(2×1) Si(001) with H termination everywhere else, band of the antisymmetric C-H stretch of CH3 bonded to Ge (2 modes per cell) at the reacting site after the step SiH3CH3(g) → SiH3* + CH3* (at neighbouring atoms of two dimers in one row (bare Ge and bare Ge)), 2.4 nm² supercell
functional: r²SCAN+rVV10
remark: not checked against measurements; this method's intensities are noisy on Si and Ge, and weak ones by twofold or more; the product may have lower forms
infrared intensity per cell for polarization perpendicular to the surface: 0.1 km/mol

amorphous SiO2 with 4.1 OH per nm², band of the bend of OH bonded to Si (mixed with the Si-O stretch of OH bonded to Si; motion of the slab's own bonds; the higher in wavenumber of 2 such; one mode per cell) at the reacting site after the step O-H* + O-SiMe2(NMe2)* → (O)2SiMe2* + HNMe2 (earlier: SiMe2(NMe2)2 binds at O-H and loses NMe2 as HNMe2), 1.5 nm² cell
functional: DFT-PBEsol
remark: not checked against measurements; one small patch, and a learned potential made the glass; the product may have lower forms; rough, from few k-points
in-plane infrared intensity Ix + Iy per cell: 79 km/mol